The reaction SrBr2* → Sr vacancy + SrBr2(g) at a top Sr atom (originally bonded to 7 F) on SrF2 (111) surface (cell area 1.29 nm²) was studied in ωB97M-V//r2SCAN+rVV10 (remark: not checked against measurements; a state may be metastable), where its desorption energy (E_des) of the etch product equals 6.53 eV.
Rh-site Li (Li_Rh) in RhSi (Pnma) (element-rich limits at μ_i = μ_i(pure element) or where a vacancy formation energy reaches zero, other compounds neglected) was studied in RPBE on r2SCAN geometries (remark: not checked against measurements), where its solution energy of Li under Rh-rich conditions, relative to bulk Li equals 1.55 eV and its solution energy of Li under Si-rich conditions, relative to bulk Li equals -0.03 eV.